Crystal  Symmetry  Method  CIELAB lightness L*  a* (CIELAB colour)  b*  Chroma C*
SrPdGa2  R-3m  r2SCAN  75  1  17  17
Hg2SeS  P3m1  r²SCAN+rVV10  59  1  -2  2
SrRuPdGe2  I-4m2  r2SCAN  73  1  -2  2
Sr2Sc2Sn2O  I4/mmm  r2SCAN  70  -3  1  4
LaRhGa  Pnma  r2SCAN  78  -2  2  3
CaAl  Cmcm  r2SCAN  81  0.00  4  4
Mg2Ag3Ga  P2/m  r2SCAN  87  1  -2  3
MgNiRh2  P4/mmm  r2SCAN  85  2  2  3